DFT results

1. reaction Co(Me-amd)2(g) + 6 SiH2Cl2(g) → CoSi2(s) + 2 CH3NC(CH3)NCH2(g) + 4 SiHCl3(g) + 5 H2(g), Me-amd: N,N'-dimethylacetamidinate: r2SCAN+rVV10//rev-vdW-DF2 (remark: this method missed its lab check, putting depositions too far uphill) reaction energy without zero-point or thermal corrections 0.21 eV, thermodynamic driving force as ΔG of reaction at 200 °C, each gas at 1 bar -2.16 eV, thermodynamic driving force as ΔG of reaction at 300 °C, each gas at 1 bar -2.55 eV, thermodynamic driving force as ΔG of reaction at 400 °C, each gas at 1 bar -2.96 eV
2. reaction MoH2Cp2(g) + 10 H2O(g) → Mo(s) + 10 CO(g) + 16 H2(g): rev-vdW-DF2 (remark: this method missed its lab check, putting depositions too far uphill) reaction energy without zero-point or thermal corrections 15.73 eV, thermodynamic driving force as ΔG of reaction at 200 °C, each gas at 1 bar 2.98 eV, thermodynamic driving force as ΔG of reaction at 300 °C, each gas at 1 bar 1.00 eV, thermodynamic driving force as ΔG of reaction at 400 °C, each gas at 1 bar -1.01 eV
3. reaction Ru(cod)(CO)3(g) + 2 CH3CH(CH3)OH(g) → Ru(s) + 2 CH3C(CH2)OH(g) + 4 C2H4(g) + 3 CO(g), cod: 1,5-cyclooctadiene: optB88-vdW//rev-vdW-DF2 (remark: this method missed its lab check, putting depositions too far uphill) reaction energy without zero-point or thermal corrections 6.00 eV, thermodynamic driving force as ΔG of reaction at 200 °C, each gas at 1 bar 0.73 eV, thermodynamic driving force as ΔG of reaction at 300 °C, each gas at 1 bar -0.25 eV, thermodynamic driving force as ΔG of reaction at 400 °C, each gas at 1 bar -1.23 eV
4. the reaction Ir(EtCp)(chd)(g) + 26 H2O(g) → Ir(s) + 13 CO2(g) + 69/2 H2(g), chd: 1,3-cyclohexadiene: optB88-vdW//rev-vdW-DF2 (remark: this method missed its lab check, putting depositions too far uphill) reaction energy without zero-point or thermal corrections 10.14 eV, thermodynamic driving force as ΔG of reaction at 200 °C, each gas at 1 bar -6.47 eV, thermodynamic driving force as ΔG of reaction at 300 °C, each gas at 1 bar -8.66 eV, thermodynamic driving force as ΔG of reaction at 400 °C, each gas at 1 bar -10.95 eV
5. the reaction Rh(C2H4)2(acac)(g) → Rh(s) + 2 C2H4(g) + 3/2 C2H2(g) + 2 CO(g) + 2 H2(g), acac: acetylacetonate: rev-vdW-DF2 (remark: this method missed its lab check, putting depositions too far uphill) reaction energy without zero-point or thermal corrections 6.88 eV, thermodynamic driving force as ΔG of reaction at 200 °C, each gas at 1 bar 1.45 eV, thermodynamic driving force as ΔG of reaction at 300 °C, each gas at 1 bar 0.49 eV, thermodynamic driving force as ΔG of reaction at 400 °C, each gas at 1 bar -0.47 eV
6. the reaction 55 TiAl(s) + Ti(N(CH3)2)3Cp(g) → 55/2 TiAl2(s) + 3 Ti2N(s) + 23/2 TiH2(s) + 11 TiC(s): rev-vdW-DF2 (remark: this method missed its lab check, putting depositions too far uphill) reaction energy without zero-point or thermal corrections -38.17 eV, thermodynamic driving force as ΔG of reaction at 200 °C, each gas at 1 bar -36.64 eV, thermodynamic driving force as ΔG of reaction at 300 °C, each gas at 1 bar -35.91 eV, thermodynamic driving force as ΔG of reaction at 400 °C, each gas at 1 bar -35.22 eV
7. reaction Ni(CO)4(g) + 2 SiH3N(CH3)2(g) → NiSi2(s) + 2 HN(CH3)2(g) + 4 CO(g) + 2 H2(g): RPBE//rev-vdW-DF2 (remark: this method missed its lab check, putting depositions too far uphill) reaction energy without zero-point or thermal corrections 1.82 eV, thermodynamic driving force as ΔG of reaction at 200 °C, each gas at 1 bar -1.29 eV, thermodynamic driving force as ΔG of reaction at 300 °C, each gas at 1 bar -1.90 eV, thermodynamic driving force as ΔG of reaction at 400 °C, each gas at 1 bar -2.51 eV
8. reaction NbBr5(g) + 13/12 Si3H8(g) → NbSi2(s) + 5/4 SiBr4(g) + 13/3 H2(g): rev-vdW-DF2 (remark: this method missed its lab check, putting depositions too far uphill) reaction energy without zero-point or thermal corrections -2.29 eV, thermodynamic driving force as ΔG of reaction at 200 °C, each gas at 1 bar -3.96 eV, thermodynamic driving force as ΔG of reaction at 300 °C, each gas at 1 bar -4.27 eV, thermodynamic driving force as ΔG of reaction at 400 °C, each gas at 1 bar -4.58 eV